First-principles data

[r2SCAN+rVV10] CsRbPdBr4 in Pmmm, No. 47: Br 4p electron count per atom (filled states) = 5.5, barycentre of the filled part of the Br 4p band referenced to the valence band edge Ev = -1.76 eV